{"formula": "amorphous InGaZnO4", "case": "Zn atom (neighbours O at 1.90, 1.99 and 2.12 Å; H at 1.76 Å; nearest metal Ga at 2.86 Å; 1.76 Å from the defect) at an O vacancy holding one H (charge 0; as H on metal; the missing O was bonded to 1 Ga and 2 Zn; nearest metals Ga at 1.9 Å, Zn at 1.9 Å, Zn at 2.2 Å, Zn at 3.4 Å and Ga at 3.8 Å)", "xc": "LAK on r²SCAN geometries", "remark": "not checked against measurements; a learned potential made the glass; it may ionize in a larger cell; the isotropic part lacks core polarization; this form is never the stable one in HSE06", "isotropic ⁶⁷Zn hyperfine coupling [MHz]": 36.5, "principal ⁶⁷Zn hyperfine value (smallest in size) [MHz]": 33.4, "principal ⁶⁷Zn hyperfine value (middle in size) [MHz]": 35.1, "principal ⁶⁷Zn hyperfine value (largest in size) [MHz]": 41.1}